DFT results

When a Pt_Si center in 3C-SiC (3C polytype, charge +1, spin 1/2, about C1 symmetry, nucleus: C with 3 Si at 1.86 to 1.89 Å and 1 Pt at 2.03 Å, 2.03 Å from the atom with the most spin) is calculated with HSE06, the principal ¹³C hyperfine value (smallest in size) is 9.48 MHz, the principal ¹³C hyperfine value (middle in size) is 10.3 MHz, the principal ¹³C hyperfine value (largest in size) is 77.8 MHz and the core-polarization part of the isotropic ¹³C hyperfine coupling is -25.7 MHz.